{"formula": "(100) orthorhombic Hf3Y2 surface", "sg": "#63", "xc": "DFT-r2SCAN", "surface energy [J/m2]": 0.71}
{"formula": "(001) monoclinic Cu2F2H3KO8P2 surface", "sg": "#12", "case": "same orientation, cut at a different position", "xc": "DFT-r2SCAN", "surface energy [J/m2]": 0.75}
{"formula": "Ni2In2Sn", "sg": "P3m1", "case": "(10-10) surface, no spin", "xc": "DFT-r2SCAN", "surface energy [J/m2]": 0.92}
{"formula": "(110) cubic Cs2H6RbY surface", "sg": "#225", "xc": "DFT-r2SCAN", "surface energy [J/m2]": 0.24}
{"formula": "(210) orthorhombic ordered Ga0.5Al0.5N surface", "sg": "#33", "xc": "r²SCAN+rVV10", "surface energy [J/m2]": 2.42}
{"formula": "LiCa2ZnAsTe2", "sg": "R3m", "case": "(01-18) surface", "xc": "DFT-r2SCAN", "surface energy [J/m2]": 0.43}
{"formula": "(001) tetragonal B3CaN surface", "sg": "#127", "xc": "DFT-r2SCAN", "surface energy [J/m2]": 1.37}
{"formula": "LuAg3Sb2S6", "sg": "R-3", "case": "(10-11) surface", "xc": "r²SCAN+rVV10", "surface energy [J/m2]": 0.24}
{"formula": "TaZn2Ga", "sg": "P4/mmm", "case": "(001) surface", "xc": "DFT-r2SCAN", "surface energy [J/m2]": 1.80}
{"formula": "orthorhombic Gd2Zr2O7 (gadolinium zirconate)", "sg": "#40", "case": "(110) face", "xc": "DFT-r2SCAN", "surface energy [J/m2]": 0.85}
{"formula": "(101) tetragonal Co13Mn8Sb8 surface", "sg": "#119", "xc": "DFT-r2SCAN", "surface energy [J/m2]": 1.64}
{"formula": "(30-1) monoclinic GeS3Sc6 surface", "sg": "#11", "xc": "r²SCAN+rVV10", "surface energy [J/m2]": 1.18}